At the r²SCAN+rVV10 level, a slab model of the antipolar orthorhombic Pbca ZrO2 (100) surface (free-standing, 6 cation layers) (Miller indices referred to a 10.1 × 5.3 × 5.1 Å cell, NH substituted for O, 2 per 27 Å² surface cell on each side) (remark: not checked against measurements) shows an avg. cation Bader charge, cation layer no. 1 from surface, avg. of both faces of 2.52 e, an avg. cation Bader charge, cation layer no. 2 from surface, avg. of both faces of 2.63 e and an avg. cation Bader charge, cation layer no. 3 from surface, avg. of both faces of 2.68 e.